{"compound": "Gd₂HfO₅", "space_group": "C2/c, No. 15", "system": "T = 300 K", "method": "DFT (r2SCAN)", "frequency below which heat is carried (50%) [cm-1]": 65, "frequency below which heat is carried (90%) [cm-1]": 255}
{"compound": "barium metasilicate", "space_group": "C2/c, No. 15", "system": "T = 300 K", "method": "DFT (r2SCAN)", "frequency below which heat is carried (50%) [cm-1]": 44, "frequency below which heat is carried (90%) [cm-1]": 105}
{"compound": "HfTi₂S₆", "space_group": "P-31m, No. 162", "system": "T = 300 K", "method": "r²SCAN+rVV10", "frequency below which heat is carried (50%) [cm-1]": 36, "frequency below which heat is carried (90%) [cm-1]": 91}
{"compound": "SrCaSi", "space_group": "Pnma", "system": "at 300 K", "method": "DFT (r2SCAN)", "frequency below which heat is carried (50%) [cm-1]": 46, "frequency below which heat is carried (90%) [cm-1]": 160}
{"compound": "La₄Al₂O₉", "space_group": "P2₁/c, No. 14", "system": "T = 600 K", "method": "DFT (r2SCAN)", "frequency below which heat is carried (50%) [cm-1]": 42, "frequency below which heat is carried (90%) [cm-1]": 230}
{"compound": "TaMnIrAl", "space_group": "F-43m, No. 216", "system": "T = 600 K", "method": "DFT (r2SCAN)", "frequency below which heat is carried (50%) [cm-1]": 87, "frequency below which heat is carried (90%) [cm-1]": 141}
{"compound": "BiIn2Te4", "space_group": "P4/nnc", "system": "at 600 K", "method": "r²SCAN+rVV10", "frequency below which heat is carried (50%) [cm-1]": 21, "frequency below which heat is carried (90%) [cm-1]": 73}
{"compound": "Sr₂Hf₃S₈", "space_group": "C2/m, No. 12", "system": "T = 600 K", "method": "r²SCAN+rVV10", "frequency below which heat is carried (50%) [cm-1]": 34, "frequency below which heat is carried (90%) [cm-1]": 104}
{"compound": "Sr₃MnTi₂O₉", "space_group": "P-3m1, No. 164", "system": "T = 600 K", "method": "r²SCAN+U", "frequency below which heat is carried (50%) [cm-1]": 159, "frequency below which heat is carried (90%) [cm-1]": 391}
{"compound": "silicon(II) sulfide", "space_group": "Cmc2₁, No. 36", "system": "T = 600 K", "method": "r²SCAN+rVV10", "frequency below which heat is carried (50%) [cm-1]": 126, "frequency below which heat is carried (90%) [cm-1]": 276}
{"compound": "InAlO₃", "space_group": "R-3, No. 148", "system": "T = 600 K", "method": "DFT (r2SCAN)", "frequency below which heat is carried (50%) [cm-1]": 77, "frequency below which heat is carried (90%) [cm-1]": 291}
{"compound": "YBiOS2", "space_group": "P4/nmm", "system": "at 300 K", "method": "r²SCAN+rVV10", "frequency below which heat is carried (50%) [cm-1]": 77, "frequency below which heat is carried (90%) [cm-1]": 393}
{"compound": "LaZrSbO6", "space_group": "P312", "system": "at 600 K", "method": "DFT (r2SCAN)", "frequency below which heat is carried (50%) [cm-1]": 62, "frequency below which heat is carried (90%) [cm-1]": 248}
{"compound": "carbon", "space_group": "Fd-3m, No. 227", "system": "T = 300 K", "method": "DFT (r2SCAN)", "frequency below which heat is carried (50%) [cm-1]": 484, "frequency below which heat is carried (90%) [cm-1]": 811}
{"compound": "AlCrW2O8", "space_group": "P2/c", "system": "at 300 K", "method": "r²SCAN+U", "frequency below which heat is carried (50%) [cm-1]": 74, "frequency below which heat is carried (90%) [cm-1]": 230}
{"compound": "Hf₃AlN", "space_group": "Cmcm, No. 63", "system": "T = 600 K", "method": "DFT (r2SCAN)", "frequency below which heat is carried (50%) [cm-1]": 84, "frequency below which heat is carried (90%) [cm-1]": 134}